r²SCAN run on rhombohedral BiAlO3 (R3c), (01-12) surface finished: surface energy = 0.88 J/m^2
r2SCAN+rVV10 run on sphalerite (ZnS), (1 1 0) facet finished: surface energy = 0.69 J/m^2
r²SCAN run on IrZr2 (#140), (1 1 2) facet finished: surface energy = 2.02 J/m^2
r²SCAN run on Mg3ZnS4 (P-43m), (110) surface finished: surface energy = 0.64 J/m^2
r2SCAN+U run on NiAsO3 (#162), (2-1-11) facet finished: surface energy = 0.84 J/m^2
r2SCAN+rVV10 run on P2Cl4 (#2), (1 1 -1) facet finished: surface energy = 0.12 J/m^2
r²SCAN run on rock-salt MgSe (#225), (1 0 0) facet finished: surface energy = 0.40 J/m^2
r²SCAN run on TcCuAl2 (P4/mmm), (111) surface finished: surface energy = 1.80 J/m^2